Computed values

[rev-vdW-DF2] otherwise H-covered Si(110), band of the As-H stretch of AsH2 bonded to Si (one mode per cell) at the reacting site after the step AsH3(g) → AsH2* + H* (at two bonded surface atoms (bare Si and bare Si)), 1.3 nm² cell (remark: the product may have lower forms): harm. freq. = 2122 cm^-1
[rev-vdW-DF2] SiO2 (amorphous, surface OH: 4.1 nm⁻²), band of the bend of OH bonded to Si (mixed with the Si-O stretch of OH bonded to Si; motion of the slab's own bonds; one mode per cell) at the reacting site after the step O-H* + Si(nPr)Cl3 → O-Si(nPr)Cl2* + HCl, 1.5 nm² cell (remark: such values missed their lab check in r2SCAN+rVV10; one small patch, and a learned potential made the glass; the product may have lower forms): harm. freq. = 943 cm^-1